Simulation summary

formula	space group	functional	ΔE_mix vs. R3 GaAlO₃ and R3 InAlO₃ [meV atom⁻¹]
InGaAl₂O₆	#146	DFT (r2SCAN)	3.182